DFT results

PET-OMat-S (machine-learned potential) gives GaBa (#166) (uniaxial strain ε = -3% along [11-20]) a cell volume per atom of 39.4 Å3/atom.